Simulation summary

alpha-quartz silica, Hᵢ–As_{Si} complex, charge -1, spin 1/2, about C1 symmetry, nucleus: O with 1 Si at 1.60 Å and 1 As at 1.87 Å, 1.87 Å from the atom with the most spin by HSE06 (remark: this charge is never the stable one) -> ¹⁷O principal hyperfine coupling constant (smallest in magnitude) 3.62 MHz, intermediate-magnitude principal value of the ¹⁷O hyperfine tensor 4.54 MHz, largest-magnitude principal value of the ¹⁷O hyperfine tensor -13.1 MHz, core-polarization contribution to the ¹⁷O isotropic hyperfine coupling constant 3.71 MHz
m-hafnium oxide, Fe_{Hf} center, charge 0, spin 2, about C1 symmetry, nucleus: O with 3 Hf at 2.09 to 2.19 Å and 1 Fe at 2.26 Å, 2.26 Å from the atom with the most spin by HSE06 (remark: the ground state is unsure) -> ¹⁷O principal hyperfine coupling constant (smallest in magnitude) -7.51 MHz, intermediate-magnitude principal value of the ¹⁷O hyperfine tensor -7.83 MHz, largest-magnitude principal value of the ¹⁷O hyperfine tensor -16.8 MHz, core-polarization contribution to the ¹⁷O isotropic hyperfine coupling constant 1.97 MHz